orthorhombic Cs2Te3 (Cmc21) by revTPSS -> directional harmonic mean hole mass ⟨1/mh*⟩⁻¹ 1.135 m0
Sn2CuAu, (10-10)-oriented slab, about 7 Å thick, with Bi for the outermost Sn by PBEsol -> WF 4.5 eV
monoclinic W2S3Se (Cm), 2D sheet, 3 layers by PBE+D3(BJ) -> mean nearest-neighbor separation 2.428 Å, thickness between the outermost atoms 15.66 Å, mean layer spacing 6.178 Å
C15 ZrV2 (Fd-3m), Hf substituting for Zr, 1 in 8 by PBEsol -> electronic density of states near the Fermi level (within about 0.4 eV) 1.799 states/eV per atom
B1 rubidium bromide, (0 0 1) slab, 13.6 Å film by LDA (VWN) (remark: doubtful: it includes the strain energy of another functional's geometry) -> surface formation energy 0.2 J/m²
rhombohedral CdMg4Se5 (R3m), (11-20) slab, 4.3 Å film by AM05 -> E_vac − E_VBM 6.2 eV
rhombohedral Ga3Sc5O12 (R3) by MACE-MPA-0 (machine-learned potential) -> bulk modulus B0 168 GPa
monoclinic NiPt3Si4 (P21/m) by r²SCAN -> enthalpy of formation -0.6 eV atom⁻¹